{"formula": "monoclinic NbVO5", "sg": "P21/m, monoclinic", "xc": "HSE", "formation energy from the elements [eV per atom]": -2.53}
{"formula": "tetragonal In2PbF4", "sg": "I4/mmm, tetragonal", "case": "nanosheet, layer number N = 1", "xc": "rVV10", "E_vac − E_CBM [eV]": 2.61}
{"formula": "rhombohedral LiLuS2", "sg": "R-3m, rhombohedral", "case": "As_{S}, 1 out of 14", "xc": "HSE", "calculated largest spacing between adjacent energy levels near the Fermi level [eV]": 1.248, "calculated E_LUMO − E_HOMO [eV]": 0.775, "total spin moment per cell [μ_B]": 1, "maximum spin magnetic moment on a single atom [μ_B]": 0.490}
{"formula": "cubic Sc2IrCu", "sg": "Fm-3m, cubic", "case": "Va_{Sc}^×, periodic cell with 32 atoms", "xc": "vdW-DF3-opt2", "density of states within about 0.4 eV of the Fermi energy [states/eV per atom]": 0.616}
{"formula": "(010)-oriented monoclinic Tl3SeF surface", "sg": "P21/m, monoclinic", "case": "6.3-Å-thick slab", "xc": "AM05", "calculated E_gap [eV]": 1.18}
{"formula": "SrHfO3", "sg": "Cmcm", "case": "Sc substituting for Sr (8-fold site), 1 in 8", "xc": "r²SCAN", "cell length a [Å]": 8.060, "cell length b [Å]": 8.190, "length of lattice vector c [Å]": 8.190, "⟨d⟩ from the doped site to its 8 NNs [Å]": 2.602, "ΔV_atom/V_atom [%]": -1.203}
{"formula": "Sr2Pt4Ga3As", "sg": "C222", "case": "neutral Pt interstitial, 30-atom cell", "xc": "HSE", "density of states within about 0.4 eV of the Fermi energy [states/eV per atom]": 0.301}
{"formula": "KSn2Se4", "sg": "P1", "xc": "optB86b-vdW", "calculated largest spacing between adjacent energy levels near the Fermi level [eV]": 1.239, "calculated E_LUMO − E_HOMO [eV]": 1.239}
{"formula": "(11-20)-oriented trigonal BaSr2Ca4 surface", "sg": "P3m1, trigonal", "case": "10.0-Å-thick slab", "xc": "HSE", "calculated E_gap [eV]": 0.00}
{"formula": "orthorhombic Cu2CdGeS2Te2", "sg": "Fmm2, orthorhombic", "case": "As_{S}, 1 out of 8", "xc": "HSE", "calculated largest spacing between adjacent energy levels near the Fermi level [eV]": 0.715, "calculated E_LUMO − E_HOMO [eV]": 0.000}
{"formula": "(100)-oriented orthorhombic Rb5Au3O2 surface", "sg": "Pbam, orthorhombic", "case": "7.3-Å-thick slab", "xc": "AM05", "valence band maximum below the vacuum level [eV]": 2.36}
{"formula": "(110)-oriented orthorhombic Ag2TeS surface", "sg": "Cmc21, orthorhombic", "case": "4.1-Å-thick slab", "xc": "vdW-DF3-opt1", "remark": "doubtful: it includes the strain energy of another functional's geometry", "surface formation energy [J m-2]": 0.38}